| crystal | symmetry | case | theory | remark | electron affinity [eV] |
|---|---|---|---|---|---|
| V$_2$La$_5$O$_{12}$ | C2 | (1 0 0) surface plane, terminated by 2 La, with 4 O beneath, from the bulk band edges | DFT-HSE06 | - | 0.63 |
| InCd$_2$AgS$_4$ | Cm | (0 0 1) surface plane, Cd-terminated, with S beneath, from the bulk band edges | DFT-HSE06 | - | 4.45 |
| AgAsS | Pnma | (1 0 0) surface plane, Ag-terminated, with S beneath, from the bulk band edges | DFT-r2SCAN | - | 4.56 |
| SiAsTe$_3$ | R-3 | (10-14) surface plane, Te-terminated, with AsTe and Si beneath, from the bulk band edges | r2SCAN+rVV10 | - | 4.18 |
| NiRuF6 | R-3 | (0001) surface, ending in half a plane of Ni over 3 F, from the bulk band edges | r2SCAN+U | - | 7.19 |
| TiGa$_2$O$_5$ | Cmcm | (0 0 1) surface plane, Ga-terminated, with O beneath, from the bulk band edges | DFT-r2SCAN | - | 3.42 |
| Bi$_2$Se$_3$O$_{10}$ | C2/c | (1 1 0) surface plane, terminated by half a layer of O, with O and Se beneath, from the bulk band edges | DFT-HSE06 | - | 2.93 |
| GaMoF6 | R-3 | (0001) surface, ending in half a plane of Ga over 3 F, from the bulk band edges | DFT-HSE06 | - | 2.92 |
| MgSr$_3$Ge$_2$ | Ibam | (0 1 1) surface plane, Ge-terminated, with Sr beneath, from the bulk band edges | DFT-r2SCAN | - | 2.73 |
| La$_3$SbN$_2$ | Pmmn | (0 1 1) surface plane, Sb-terminated, with 2 La beneath, from the bulk band edges | DFT-HSE06 | - | 2.32 |
| CdAg$_2$SiSeS$_3$ | Cm | (1 1 0) surface plane, terminated by half a layer of Cd, with S beneath, from the bulk band edges | DFT-r2SCAN | - | 4.44 |
| Sn$_3$Ba$_2$O$_8$ | C2/m | (1 1 0) surface plane, O-terminated, with O and Ba beneath, from the bulk band edges | DFT-HSE06 | - | 2.28 |
| C26H20N4O18Tb2 | P-1 | (001) surface, ending in O (out of HO) over HN (out of H2N), H (out of H2N), C, C, H (out of HO) and C, from the bulk band edges | r2SCAN+rVV10 | 4f levels left out | 3.58 |
| Hg$_4$MgTe$_5$ | I-4m2 | (0 0 1) surface plane, terminated by half a layer of Hg, with Te, Hg, Te, Hg, Te and Mg beneath, from the bulk band edges | DFT-HSE06 | - | 4.70 |
| Al$_4$MnZnSe$_8$ | P-4 | (1 1 0) surface plane, terminated by ZnAlSe$_2$ (out of ZnMnAl$_2$Se$_4$), with Al$_2$Se$_4$ beneath, from the bulk band edges | DFT-HSE06 | - | 3.67 |
| MnSrBaSe$_3$ | Pnma | (0 0 1) surface plane, Sr-terminated, with Se beneath, from the bulk band edges | DFT-HSE06 | - | 2.34 |
| GaO | Imm2 | (110) surface, ending in O over Ga, from the bulk band edges | DFT-r2SCAN | - | 3.66 |
| In5As3S3 | Pmm2 | (010) surface, ending in InAs over InS, from the bulk band edges | DFT-HSE06 | - | 4.44 |
| MoSrBa$_2$O$_6$ | C2/m | (1 1 -1) surface plane, O-terminated, with SrMoO$_2$ beneath, from the bulk band edges | DFT-HSE06 | - | 2.61 |
| CoSb2S2O4F12 | P-1 | (010) surface, ending in F over F and S, from the bulk band edges | r2SCAN+U+rVV10 | - | 5.02 |
| BaV3O8 | P-1 | (102) surface, ending in half a plane of O over O, from the bulk band edges | DFT-HSE06 | - | 5.12 |
| Ga$_2$Sr$_2$S$_5$ | Pbca | (0 0 1) surface plane, terminated by half a layer of Sr, with half a layer of Sr and S beneath, from the bulk band edges | DFT-r2SCAN | - | 1.83 |
| SnRh$_2$MgO$_6$ | R3 | (0001) surface plane, Sn-terminated, with 3 O beneath, from the bulk band edges | DFT-HSE06 | - | 1.94 |
| α-HIO$_3$ | - | (1 0 1) surface plane, O-terminated, with O beneath, from the bulk band edges | r2SCAN+rVV10 | - | 3.99 |